DFT results

[DFT (PBEsol)] NbSe (niobium monoselenide) (#187), on the lattice of NbS (remark: without LO-TO splitting): top zone-centre optical mode = 355 cm-1
[DFT (PBEsol)] Sn4PbS2Se3 (#44), at 3 GPa (remark: without LO-TO splitting): top zone-centre optical mode = 205 cm-1
[r2SCAN meta-GGA] ordered Cd0.4Zn0.6Te (#119), on the lattice of Mg2Zn3Te5 (remark: without LO-TO splitting): top zone-centre optical mode = 193 cm-1
[HISS] Ti3ReAu2 (#123) (remark: without LO-TO splitting): top zone-centre optical mode = 338 cm-1
[vdW-DF3-opt2] Rb2CdF2Cl2 (#139) (remark: without LO-TO splitting): top zone-centre optical mode = 317 cm-1
[PET-OMAD-S (machine-learned potential)] Hf3TiRh2 (P4mm), -2.25% biaxial strain in the (001) plane, other dimensions held (remark: without LO-TO splitting): top zone-centre optical mode = 273 cm-1
[r2SCAN+rVV10] VPt2Se4Te2 (#12) (remark: without LO-TO splitting): top zone-centre optical mode = 261 cm-1
[DFT (PBEsol)] Li3Sc3Ag3Al2Ga (#44), -0.5% biaxial strain in the (001) plane (remark: without LO-TO splitting): top zone-centre optical mode = 401 cm-1
[DFT (PBEsol)] BaY2O4 (barium yttrium oxide) (#63) (remark: without LO-TO splitting): top zone-centre optical mode = 576 cm-1
[DFT (PBEsol)] Sr2SiF8 (#12), +2% uniaxial strain along [001] (remark: without LO-TO splitting): top zone-centre optical mode = 789 cm-1
[DFT (PBEsol)] PtAu2Al (#119) (remark: without LO-TO splitting): top zone-centre optical mode = 187 cm-1
[DFT (PBEsol)] HfSi5C6 (#146), -3% biaxial strain in the (0001) plane (remark: without LO-TO splitting): top zone-centre optical mode = 909 cm-1